Simulation summary

Formula, Space group, Method, Remark, Result
CaSnTeO6, P312, G0W0 with the Bethe-Salpeter equation (from r²SCAN), "estimated for the indirect exciton, with the direct one at 4.92 eV", calculated optical gap E_opt from G_0W_0 plus the Bethe-Salpeter equation 4.63 eV
Sc4Ge3O12, P-1, DD-RSH-CAM with spin-orbit coupling, -, calculated Eg 6.49 eV
Sc₂Al, No. 194, r2SCAN, -, E_form -0.38 eV atom⁻¹
Ta₃W₅, No. 166, r2SCAN, -, net spin moment 0.00 Bohr magnetons per atom